HSE06 gives BaCaOTe [P63mc, no. 186] (remark: without LO-TO splitting) a top optical phonon of 551 cm-1.
r2SCAN predicts that GaSiTi [Cmcm, no. 63] (-2.4% (001) biaxial strain) (remark: without LO-TO splitting) has a top optical phonon of 413 cm-1.
HSE06 predicts that Na2GeN2 [I4/mmm] (-1.5% biaxial strain in the (100) plane) (remark: without LO-TO splitting) has a top optical phonon of 1013 cm-1.
r2SCAN+D3(BJ) predicts that Zr2SiAsTe2 [P-4m2] (remark: without LO-TO splitting) has a top optical phonon of 343 cm-1.
PBEsol predicts that AgCaP [P63/mmc, no. 194] (remark: without LO-TO splitting) has a top optical phonon of 275 cm-1.
r2SCAN predicts that AlGa2Y6Zn3 [Immm, no. 71] (uniaxial [001] strain of +3.6%, laterally clamped) (remark: without LO-TO splitting) has a top optical phonon of 257 cm-1.
PBEsol predicts that As2NiTi6 [P-62m, no. 189] (remark: without LO-TO splitting) has a top optical phonon of 307 cm-1.
r2SCAN gives L10 NiFe [P4/mmm] (+3% uniaxial strain along [100]) (remark: without LO-TO splitting) a top optical phonon of 303 cm-1.